First-principles data

## FeAg7 (I4/mmm)
PBEsol results
computed band-gap energy: 0.00 eV

## SnSb<sub>2</sub>O<sub>6</sub> (C2/c)
MS2 results
computed band-gap energy: 0.00 eV

## BaMgAg<sub>2</sub>Nb<sub>2</sub>O<sub>8</sub> (P-3), on the lattice of BaMgAg2As2O8
HSE06 results
computed band-gap energy: 4.10 eV

## Pb<sub>2</sub>Cd<sub>3</sub>SnTe<sub>6</sub> (P3m1)
M11 results
remark: doubtful: the step to a band edge, which was taken from another method's bands, may not hold here
computed band-gap energy: 3.20 eV

## Zr<sub>4</sub>C<sub>2</sub>SbS (P-6m2)
r2SCAN results
computed band-gap energy: 0.00 eV

## Cd4Hg2SeSTe4 (C222, no. 21), +0.5% isotropic strain within the (001) plane
GAM results
computed band-gap energy: 0.00 eV

## TiCo<sub>4</sub>Al<sub>3</sub> (I4/mmm), at 3 GPa
PBEsol+DMFT results
computed band-gap energy: 0.00 eV

## ScAl3S4F4 (P3m1)
HSEsol results
computed band-gap energy: 4.56 eV